First-principles data

With rev-vdW-DF2, we obtain for Al(Me-amd)I2 adsorbed on Al-terminated θ-CuAl2(001) (Me-amd: N,N'-dimethylacetamidinate) (remark: this method missed its lab check on binding energies) a harmonic free energy of adsorption at 10 Pa and 300 °C of -0.02 eV and a harmonic free energy of adsorption at 10 Pa and 400 °C of 0.33 eV.
Calculations on wurtzite GaN co-doped with Be (16.7% of cation sites) and Hf (16.7% of cation sites) (zero external stress, random alloy modelled by one Ga₃₂Be₈Hf₈N₄₈ SQS) with r2SCAN+rVV10 yield a mean atomic charge of Ga from Bader analysis of 1.64 e, a mean atomic charge of Be from Bader analysis of 1.73 e, a mean atomic charge of Hf from Bader analysis of 2.33 e and a mean atomic charge of N from Bader analysis of -1.77 e.
With r2SCAN on r2SCAN+rVV10 geometries, we obtain for an O atom (bonded to C and Ga; accepting 2 H bonds from O) of intact adsorbed GaMe2(OiPr) on silanol-terminated SiO₂ (α-cristobalite, (101) face) with 4.9 single ≡Si–OH sites per nm² (θ = 0.61 nm⁻²) a ground-state q_Bader(O) of -1.21 e, a Bader charge of O with the core hole (hole charge included) of -0.73 e and a Bader electron gain ΔN of the adsorbate in response to core ionization (overestimates the transferred charge) of 0.14.
Calculations on a free-standing [110] nanowire (d = 0.61 nm) of Ni (No. 225) (7 atoms/cell, 300 K, I ∥ wire axis, site-projected within atomic spheres) with PBEsol yield a G_undercoordinated/G_total (ballistic) of 88.0 %.
Calculations on randomly distributed Pt_Mo substitutional defects in Mo (No. 229) (defect-to-lattice-site ratio 3.0:100) with LDA on PBEsol geometries yield a Fermi-level DOS per atom of 0.66 states/(eV atom).
Calculations on AlEt3 adsorbed on bare wurtzite ZnO(10-10) (non-dissociative adsorption, θ = 0.75 nm⁻²) with ωB97M-V//r2SCAN+rVV10 (remark: not checked against measurements; counts from the monomer, though the vapour can be largely dimers) yield an adsorption energy (negative if bound) of -2.93 eV.
With r2SCAN+rVV10, we obtain for a substitutional palladium impurity at the aluminum site in Al₄Sb₃As (No. 215) (alloy with an ordered atomic arrangement) (remark: the spin is unsure) a number of unpaired electrons in the +1 charge state of 0.0, a number of unpaired electrons in the 0 charge state of 1, a number of unpaired electrons in the -2 charge state of 1, a μ_Pd in the PAW sphere at defect charge state q = 0 of 0.25 Bohr magnetons and a μ_Pd in the PAW sphere at defect charge state q = -2 of 0.30 Bohr magnetons.
Calculations on a freestanding (112)-oriented tetragonal Hf₀.₅Zr₀.₅O₂ (P42/nmc) thin film with a thickness of 8 cation layers (indices defined for lattice constants 3.6, 3.6, 5.2 Å, hafnium and zirconium occupying alternate planes, double-sided adsorption with 5 H₂O per side in a 37 Å² cell) with one-shot HSE06 on r2SCAN+rVV10 orbitals and geometries (remark: not checked against measurements; it may have no barrier to the lower form; only metastable) yield a relative energy ΔE taking the bulk m-phase (P21/c) and isolated H₂O at 0 K as zero of -36.0 meV per cation.
With ωB97M-V//ωB97X-D3(BJ), we obtain for gaseous VCl3(NHtBu)⁺ (cation of: (tert-butylamido)trichlorovanadium) (remark: the ion is at best metastable) a ground-state 2S + 1 value of 1.
Calculations on a C atom (bonded to 3 Si at 1.77 to 1.78 Å; 2.1 Å from the defect's centre; 5.7 Å into the 4H-SiC from the interface at the C face (000-1) of 4H-SiC) (the lower in binding energy of 2 such) at a Si vacancy (charge -3; spin moment 1 μB; 6.4 Å into the 4H-SiC from the interface at the C face (000-1) of 4H-SiC) in a stack of SiO₂ on the (0001) and (000-1) surfaces of 4H-SiC with r2SCAN ΔSCF on HSE06 geometries (remark: atoms' shifts narrowly missed their lab check; one small model of the interface; the mean of any spin-split line) yield a C 1s CLS vs. the mean BE inside defect-free 4H-SiC of -3.08 eV.
Calculations on the reaction Y* + TMEDA(g) → Y(TMEDA)* (TMEDA = tetramethylethylenediamine) at a top Y atom (originally bonded to 3 O and 3 F) on F-covered bixbyite Y₂O₃(111) with 3.1 F atoms per nm² (1.94 nm² slab cell) with rev-vdW-DF2//r2SCAN+rVV10 (remark: not checked against measurements) yield a ΔE_uptake of the ligand of -0.87 eV.
With DD-RSH-CAM, we obtain for a substitutional silver impurity at the hafnium site in monoclinic HfO₂ (No. 14) a distance of the Ag atom from the lattice site, charge +1 of 0.64 angstrom.
With RPBE on rescaled r2SCAN geometries, we obtain for decohesion between adjacent (110) planes in intermetallic NiGa (No. 221) (separated between two adjacent mixed Ni–Ga layers, originally 2.03 Å apart) (remark: not checked against measurements) a relaxed W_sep (1×1 cell, total for the two surfaces) of 1.703 J/m2, a rigid W_sep (both faces together, unrelaxed) of 1.959 J/m2 and a σ_max of the rigid traction–separation curve (estimated at the r²SCAN peak position) of 15.8 GPa.
With transition-state theory on r2SCAN+rVV10, we obtain for a single Mo adatom on two layers of pseudomorphic Mo on Ru(0001) (remark: not checked against measurements; the search for paths was incomplete; a lower route may have been missed; the adatom is partly embedded, or the surface buckles under it; probably depends on the cell's size; the added element's arrangement is assumed; the prefactor is assumed, and may be tenfold off) a surface-diffusion hop rate per path, lowest-barrier direction, 25 °C of 330000 s⁻¹, a surface-diffusion hop rate per path, lowest-barrier direction, 100 °C of 1.2e+07 s⁻¹, a surface-diffusion hop rate per path, lowest-barrier direction, 250 °C of 7.9e+08 s⁻¹ and a surface-diffusion hop rate per path, lowest-barrier direction, 400 °C of 8.5e+09 s⁻¹.
With r2SCAN+rVV10, we obtain for interstitial Ru in Ge4SeS3 (P-1) (an ordered alloy) (remark: the spin is unsure; a lower state may be missing) a number of unpaired electrons in the +2 charge state of 0.0, a number of unpaired electrons in the +1 charge state of 1, a number of unpaired electrons in the 0 charge state of 0.0, a number of unpaired electrons in the -1 charge state of 1, a number of unpaired electrons in the -2 charge state of 0.0 and a μ_Ru in the PAW sphere at defect charge state q = +1 of 0.29 Bohr magnetons.
Calculations on a suspended (0001)-oriented film, 0.23 nm in thickness, of Ti (No. 194) (thickness of 1 atomic plane) with r2SCAN (remark: magnetic here, unlike the bulk, perhaps spuriously) yield a Fermi-level DOS per atom of 1.37 states/(eV atom).
Calculations on Cl at a vacancy trap on the Ru sublattice of RuO₂ (ruthenium oxide) (No. 136) (Cl adjacent to 1 O, relative to the defect-free crystal and gas-phase Cl₂, pure Ru as reservoir for the removed Ru) with r2SCAN (remark: not checked against measurements; run without spin, though r2SCAN would give the crystal moments) yield a solution energy E_sol excluding zero-point energy of 5.74 eV and a solution energy E_sol including zero-point energy of 5.78 eV.
Calculations on an O atom (bonded to 3 In and 1 Zn; 2.83 Å from the defect) at interstitial H (charge -1; as H on metal; nearest metals In at 1.9 Å, In at 2.0 Å, Zn at 2.5 Å, Zn at 2.8 Å and In at 3.0 Å) in a-In-Zn-O (cation ratio In:Zn = 2:1) with LAK on r2SCAN geometries (remark: such values missed their lab check; a learned potential made the glass; usually not the lowest form at this charge) yield a NQCC C_Q for ¹⁷O of -1.06 MHz.
Calculations on interfacial diffusion of Ge along the Ti-terminated Ir(111)–TiN(111) coincidence boundary (16:13 coincidence cell, rotation angle 13.9°, TiN strained by 0.8% and 0.8%) with PBEsol (remark: the same calculation in r2SCAN missed its lab check; an idealized interface; metastable, as the host can rebuild around the defect) yield an activation energy for migration of the Ge–vacancy pair on Ir sites along [1̄01] of 2.57 eV and an activation energy for migration of the Ge–vacancy pair on Ir sites along [12̄1] of 2.57 eV.
With r2SCAN, we obtain for an O atom (bonded to 2 In, 1 Ga and 1 Zn; 3.68 Å from the defect) at an O vacancy with one H 2.5 Å away (charge -1; as H on metal; the missing O was bonded to 3 In and 1 Zn; the metals nearest to the vacant site are In at 1.6 Å, In at 1.8 Å, Zn at 2.7 Å, In at 2.7 Å and In at 3.3 Å) in a-In–Ga–Zn–O with cation ratio In:Ga:Zn = 5:1:3 (remark: such values missed their lab check; a learned potential made the glass; metals trap two of the electrons, and in HSE06 such forms are almost never as stable as charge +1) a NQCC C_Q for ¹⁷O of 1.71 MHz and a η_Q of 0.72.
With PBEsol, we obtain for the band of the wag of SiH2 bonded to C and Ge (mixed with the rock of CH3 bonded to Si; Si-C stretch of CH3 bonded to Si; one mode per cell) at the reacting site after the step SiH3CH3(g) → SiH2CH3* + H* (at the two atoms of one dimer (bare Ge and bare Ge)) on Ge(001)-2×1 surface without adsorbates (2.6 nm² per periodic cell) (remark: not checked against measurements; the product may have lower forms) an out-of-plane IR intensity per cell of 11 km/mol.
With r2SCAN, we obtain for MgAl2O4 (Fd-3m) (spinel structure, in tension along [110], other stresses relaxed) a lateral strain ε_lat parallel to [001] at 15% axial extension of -11.6 %.
With HSE06, we obtain for Au on Si's site near the interface of pseudomorphic Si0.75Ge0.25 on Si(001) (2.0 Å into the Si from interface 1, at a site bonded to 4 Si) (remark: one site in one model) a total spin magnetic moment (q = 0) of 1 Bohr magnetons, a nearest-neighbour distance of the Au atom (Au–Si), q = 0 of 2.400 angstrom, a partial charge of the gold atom from intrinsic atomic orbitals, charge state 0 of 0.62 e and a largest atomic Hirshfeld spin population, on Si, charge state 0 of 0.19 Bohr magnetons.
Calculations on a pair made of the nitrogen self-interstitial and the nitrogen self-interstitial in wurtzite AlN (No. 186) (charge +1, spin 1/2, about C1 symmetry, nucleus: Al with 4 N at 1.87 to 1.88 Å, 2.66 Å from the atom with the most spin) with HSE06 (remark: the isotropic part lacks core polarization) yield an isotropic hyperfine parameter a for ²⁷Al of 15.5 MHz and a ²⁷Al anisotropic hyperfine constant b (A∥ = a + 2b) of 1.82 MHz.
With r2SCAN, we obtain for a Ga atom (bonded to 4 O; 3.10 Å from the defect) at an O vacancy holding one H (charge -1; as H on metal; the missing O was bonded to 1 Ga and 3 Zn; nearest metals Zn at 1.8 Å, Zn at 1.9 Å, Zn at 1.9 Å, Ga at 2.3 Å and Zn at 3.2 Å) in a-Ga-Zn-O (cation ratio Ga:Zn = 1:2) (remark: not checked against measurements; a learned potential made the glass; metals trap two of the electrons, and in HSE06 such forms are almost never as stable as charge +1; without the cell's charged background, about 0.2 eV higher per unit of positive charge; with the core hole its sign may differ) an initial-state Ga 1s core-level binding energy shift relative to the Ga average in the defect-free film of -0.05 eV and an initial-state gallium 1s core-electron binding energy minus that of the same atom without the defect of -0.08 eV.
Calculations on the aqueous oxidation of the Si-As bond of SiH2(OH)-AsH2 (a cluster model of arsenic-doped silicon) by H2O2 with F⁻ (explicit solvation +3 H2O, 1 M etchant, components pre-bound, alternative to the lowest path located, stepwise oxidation) with PBE0-D3(BJ)/SMD//B3LYP-D4 (remark: this method missed its lab check) yield a Gibbs energy of activation at 25 °C taken as the largest increase from the reactants or any preceding minimum of 61.2 kJ mol⁻¹.
Calculations on the gas-phase dissociative electron attachment e⁻ + InMe(OtBu) → InMe + OtBu⁻ with CCSD(T)//ωB97X-D3(BJ) (remark: not checked against measurements) yield a thermodynamic threshold energy at 0 K of 0.12 eV.
With r2SCAN, we obtain for Sn migration by the interstitial mechanism in TaSi2 (P6222) (remark: not checked against measurements) a migration barrier E_m (∥ [001]) of 2.37 eV, an upper limit on the migration energy for diffusion in all three dimensions of 2.73 eV and a solution energy at the highest saddle point, relative to bulk Sn of 8.00 eV.
With LC-ωPBE-D3(BJ)/SMD//B3LYP-D4, we obtain for Si-Si bond oxidation by H₂O₂ in water (silicon cluster model SiH(SiH₃)₂-SiH₃) (stepwise oxidation mechanism, 6 additional explicit waters, etchant concentration 1 mol/L) (remark: this method missed its lab check) a G_rel of the reactant complex (RC) at 25 °C, with the infinitely separated reactants set to zero of 32.8 kJ mol⁻¹, a G(TS1) − ΣG(isolated reactants) at 25 °C (Si–O bond formation and 2 H transfers) of 103.4 kJ mol⁻¹, a Gibbs energy change on forming the intermediate (bond not yet broken) from the isolated reactants at 25 °C of 94.1 kJ mol⁻¹, a second transition-state free energy at 25 °C for silicon–oxygen bond formation with hydrogen transfer and cleavage of the Si–Si and O–O bonds, referenced to infinitely separated reactants of 144.3 kJ mol⁻¹ and a ΔG of the product complex vs. separated reactants (25 °C) of -440.6 kJ mol⁻¹.
With PBEsol on HSE06 geometries, we obtain for C on Si's site next to Cl on C's site in 4H-SiC (P63mc) (4H polytype, charge 0, spin 1/2, on the hexagonal site of C and the quasi-cubic site of Si, about Cs symmetry, nucleus: Si with 4 C at 1.88 to 1.91 Å and 1 Si at 2.65 Å, 2.65 Å from the atom with the most spin, mean of 2 alike) (remark: the isotropic part lacks core polarization) an A_iso(²⁹Si) of -24.1 MHz and an anisotropic ²⁹Si hyperfine constant b (A∥ = a + 2b) of -1.43 MHz.
With r2SCAN, we obtain for an O atom (bonded to 3 In and 1 Ga; 2.94 Å from the defect) at an O vacancy (charge +2; the missing O was bonded to 3 In and 1 Ga; nearest metals In at 2.1 Å, Ga at 2.4 Å, In at 2.5 Å, In at 2.7 Å and Ga at 3.3 Å) in a-In-Ga-O (cation ratio In:Ga = 3:1) (remark: not checked against measurements; a learned potential made the glass; without the cell's charged background, about 0.2 eV higher per unit of positive charge; with the core hole its sign may differ) an initial-state O 1s core-level binding energy shift relative to the O average in the defect-free film of 0.37 eV and an initial-state oxygen 1s core-electron binding energy minus that of the same atom without the defect of 0.51 eV.
Calculations on a Si dangling bond (backed by three Si) near the interface of HfO2 on Si(001) (0.7 Å into the Si from interface 2, the lower (001) face of Si against HfO2, total charge 0, reaction: Si-F + H2O → Si-OH + HF) with r2SCAN (remark: one path at one site in one model; an end point may not be fully relaxed; the path dips below its start; the path dips below its end; not checked against measurements) yield a reaction energy ΔE_r (E_FS − E_IS) of 0.30 eV.